Formula  Symmetry  Case  Functional  Remark  Result
bond scission in SiI2CH2CHCH2* to give CH2CHCH2* and SiI2* on NiSi(010) with a mixed Ni–Si termination (axis convention b < a < c)  -  -  RPBE//rev-vdW-DF2  further bonds break past the saddle  barrier height from the adsorbed reactant to the transition state 1.49 eV
gallium(III) arsenide  No. 216  cleavage fracture on (111) planes, cleaved between atomic layers 2.46 Å apart, one surface Ga-terminated and the other As-terminated  DFT (r2SCAN)  -  cohesive stress at a rigid separation of 1.4 Å 11.2 GPa; cohesive stress at a rigid separation of 1.9 Å 5.68 GPa; cohesive stress at a rigid separation of 2.6 Å 1.70 GPa; cohesive stress at a rigid separation of 3.6 Å 0.23 GPa
conversion of adsorbed Ir(acac)3 into adsorbed Ir(CH3C(O)CC(CH3)O)(acac)2 plus adsorbed H on Ir(111) covered beforehand with 3.7 CH3 per nm²  -  1.61 nm² cell, acac: acetylacetonate  RPBE//rev-vdW-DF2  any barrier to entering the layer is left out  apparent activation energy relative to the gas-phase reactant 3.74 eV
Ga7AlAs8  No. 216  Rh(Al) center, ordered alloy  DD-RSH-CAM  -  d_NN(Rh–As) at q = -2 2.41 Å; displacement of Rh from the lattice site in charge state -2 0.15 Å
tantalum mononitride  No. 189  K in solid solution, rich limits from the elemental reference phases or the onset of spontaneous vacancy formation, neglecting secondary compound phases  RPBE on r2SCAN geometries  the same calculation in r2SCAN missed its lab check; may not be converged with the cell's size; this route is in doubt  Ta-rich equilibrium activation enthalpy of diffusion via V_Ta, with its most stable site as the zero of energy 6.11 eV; N-rich equilibrium activation enthalpy of diffusion via V_Ta, with its most stable site as the zero of energy 4.14 eV
V_O + H near the SiO2/Si(001) interface  -  distance from interface 1 into the amorphous SiO2: 1.1 Å  HISS  one site in one model; one charge is only metastable; the same calculation in HSE06 missed its lab check  energy of the +1/0 charge transition level above the valence-band maximum of silicon 1.55 eV; energy of the +1/-1 charge transition level above the valence-band maximum of silicon 1.64 eV; energy of the 0/-1 charge transition level above the valence-band maximum of silicon 1.73 eV
gallium zinc oxide (amorphous, 5 Ga per 1 Zn)  -  O atom (neighbours Ga at 1.92 Å (which has 5 O), Ga at 1.96 Å (5 O), Zn at 1.96 Å (4 O), Zn at 2.18 Å (4 O); 2.53 Å from the defect) at interstitial H (charge -1; as H on metal; nearest metals Zn at 1.7 Å, Ga at 1.7 Å, Zn at 2.8 Å, Ga at 3.1 Å and Ga at 3.1 Å)  LAK on r2SCAN geometries  such values missed their lab check; a learned potential made the glass; usually not the lowest form at this charge  nuclear quadrupole coupling constant C_Q of ¹⁷O 2.43 MHz; η_Q 0.33
cubic yttria  -  (Al(Y) + V(O)) complex, C1-symmetric defect with net charge +1  DFT (r2SCAN)  -  average Al–O bond length over 4 bonds to the defect Al 1.859 Å; net spin magnetic moment 1 μB
SiH2Cl2* → SiH2Cl* + Cl* elementary reaction on Si-terminated TaSi2 ((10-12) facet) with an Cl precoverage of 9.2 per nm²  -  supercell area of 1.53 nm²  optB88-vdW//rev-vdW-DF2  the same calculation in rev-vdW-DF2 missed its lab check on clean surfaces' barriers; the surface itself rearranges; the layer rearranges into a lower form than its reference; it may split as it lands; the layer has a lower arrangement that the search missed; counts from the reactant's rearranged layer; the top may be too high, as its layer is in a higher form than the reactant's; may include a further rebuilding of the surface; the layer is metastable; only an estimate, as no saddle converged  barrier height from the adsorbed reactant to the transition state 3.06 eV
CH3 on Al/Ni-terminated NiAl(110) in the presence of preadsorbed Al(CH3) (5.3 × 10¹⁴ cm⁻²)  -  supercell area of 0.94 nm²  rev-vdW-DF2  this method missed its lab check on clean surfaces  E_ads (negative if bound) -1.56 eV; adsorption energy relative to that on the clean surface (positive = destabilized) 0.13 eV
the product complex of the gas-phase ligand exchange RhF6 + SiH3N(CH3)2 → Rh(N(CH3)2)F5 + SiH3F  -  quartet  ωB97M-V//ωB97X-D3(BJ)  not checked against measurements  ΔH(298 K) relative to separated reactants -380.3 kJ mol⁻¹
gaseous Se(tBu)2  -  name: bis(tert-butyl)selenium  G0W0@ωB97X-D3(BJ)//ωB97X-D3(BJ)  -  binding energy of occupied level 13, counted from the highest, with levels of like energy grouped 18.3 eV
TS2 (Al(OH)2(H2O)-AsH2 + H3PO4, Al–As cleavage, AlAs cluster model, aq.)  -  3 further explicit waters, etchant at 1 mol/L, a path on which the metal first binds the new group; at this point: 2 H transfers  B3LYP-D4/C-PCM  -  Al–As distance to the leaving group 2.553 Å; unsigned wavenumber of the imaginary mode 766 cm^-1
HCOOH* → COOH* + H* on Mo(321) precovered with 10.8 F/nm²  -  supercell area of 1.11 nm²  optB88-vdW//rev-vdW-DF2  the same calculation in rev-vdW-DF2 missed its lab check on clean surfaces' barriers; any barrier to entering the layer is left out  apparent activation energy relative to the gas-phase reactant 0.05 eV
splitting of adsorbed MoCl5 into adsorbed MoCl4 and one Cl adatom on the Si-terminated (112) face of tetragonal MoSi2 precovered with chlorine at an areal density of 4.8 atoms/nm²  -  supercell area of 1.24 nm²  harmonic transition-state theory on optB88-vdW//rev-vdW-DF2  the same calculation in rev-vdW-DF2 missed its lab check on clean surfaces' barriers; the surface itself rearranges; the layer rearranges into a higher form than its reference, and a lower one may exist; it may split as it lands; may be too fast, as any rise to the separated fragments isn't counted  log10 of the forward rate coefficient in s⁻¹ at 200 °C 7.5; log10 of the forward rate coefficient in s⁻¹ at 300 °C 8.5; log10 of the forward rate coefficient in s⁻¹ at 400 °C 9.1
amorphous SiO2 with 4.1 OH per nm²  -  band of the bend of OH bonded to Si (mixed with the Si-O stretch of OH bonded to Si; motion of the slab's own bonds; the 3rd highest in wavenumber of 3 such; 2 modes per cell) at the reacting site before the step O-H* + SiH3(NiPr2) → O-SiH3* + HNiPr2, 1.5 nm² cell  DFT (PBEsol)  not checked against measurements; one small patch, and a learned potential made the glass  absolute IR intensity A per cell (E-field perpendicular to the surface) 85 km/mol
monoclinic zirconium dioxide  -  Au(Zr) center, charge 0, spin 1/2, about C1 symmetry, nucleus: Zr with 7 O at 2.05 to 2.29 Å, 2.12 Å from the atom with the most spin  PBEsol on HSE06 geometries  this charge is never the stable one; the isotropic part is numerically unsure by about 3 MHz; the isotropic part lacks core polarization  ⁹¹Zr isotropic hyperfine coupling constant 8.88 MHz
hydroxylated monoclinic HfO2(-111), with 2.3 terminal OH and 2.3 bridging OH per nm²  -  surface Hf atom (bonded to 6 O, and to Si of the adsorbate; 1.8 Å below the adsorbate-free surface's top heavy atom) beside intact adsorbed SiF2, coverage 0.76 per nm²  HSE06 ΔSCF on r2SCAN+rVV10 geometries  its lab check passed, but had no case like this; its calibration, in a metal, may not carry over; less sure for a transition metal in a compound  Hf 4f7/2 BE (vs. E_vac of the adsorbate-free surface, one-point calibration to experiment) 21.16 eV
a shorted capacitor of tetragonal (P4mm) KNbO3 (001) between Ni-ended NiAl(001) electrodes  -  16 cation planes thick, ending in NbO2 below and KO above, CsCl-type NiAl strained to fit the film, abrupt single-domain model, polarized toward the top interface, reached by spontaneous reversal from the opposite polarity  PBEsol on r2SCAN+rVV10 geometries  the same calculation in HSE06 missed its lab check; sensitive to the k-mesh; carriers spilled into the film in r2SCAN+rVV10, so barriers and fields reflect a pinned band edge, not the interface  conduction-band offset from the electrode Fermi level (P away from the interface) -0.07 eV; electron Schottky barrier height with polarization pointing toward the interface -0.18 eV; Φ_p (P pointing away from the interface) 1.62 eV; p-type SBH (polarization into the interface) 1.73 eV
solid Os(C17H29)(CO)2H (C17H29 has SMILES CC(C)c1c[c-](C(C)C)c(C(C)C)c1C(C)C)  -  molecular crystal, space group C2/c, 4 formula units per primitive cell, hypothetical packing copied from the Ru analogue, an ordered model of a disordered crystal  r2SCAN+rVV10//rev-vdW-DF2  the same calculation in rev-vdW-DF2 missed its lab check on differences between like compounds  energy of sublimation in the static-lattice approximation 127.6 kJ mol⁻¹; heat of sublimation at 298 K 123.0 kJ mol⁻¹
IrAl  No. 221  Ni substituting for Ir at the (110) antiphase boundary, R = 1/2[1-11], after in-plane sliding away from the ideal structure  DFT (r2SCAN)  -  net atomic charge of Ni from Bader analysis, site nearest the fault plane -0.98 e; distance between nickel and its closest atom, for Ni on the site nearest the fault plane 2.50 Å; net atomic charge of Ni from Bader analysis, far from the fault -0.94 e; d_NN(Ni) far from the fault 2.542 Å; V_rel (far from the fault) -2.5 Å³
gaseous TiCp  -  name: (cyclopentadienyl)titanium  binary-encounter-Bethe (BEB) theory on G0W0 levels//ωB97X-D3(BJ)  not checked against measurements; a ground state's spin is unsure  Maxwellian EII rate coefficient at kT_e = 2 eV 2.6e-15 m³/s; Maxwellian EII rate coefficient at kT_e = 3 eV 1.1e-14 m³/s; Maxwellian EII rate coefficient at kT_e = 5 eV 4.2e-14 m³/s; Maxwellian EII rate coefficient at kT_e = 10 eV 1.5e-13 m³/s
the reaction RuF5* → RuF4* + F* on Ru(0001) precovered with 11.8 F per nm²  -  1.02 nm² cell  rev-vdW-DF2  this method missed its lab check on clean surfaces' barriers; the barrier may be too high, as the path starts above the reactants' lowest state  apparent activation energy relative to the gas-phase reactant 0.67 eV; ΔE_TS relative to the clean surface (gas-phase reference for both) 4.81 eV
Al2Sc  No. 227  isolated [110] wire in vacuum, 0.62 nm in diameter,, 9 atoms/cell, cell formula Al6Sc3, 300 K, I ∥ wire axis  RPBE on rescaled r2SCAN geometries  not checked against measurements; functionals differ widely on its moments  ballistic conductance at E − E_F = -0.2 eV 1.79 G₀; ballistic conductance at E − E_F = -0.1 eV 2.30 G₀; ballistic conductance at E − E_F = +0.1 eV 1.04 G₀; ballistic conductance at E − E_F = +0.2 eV 1.20 G₀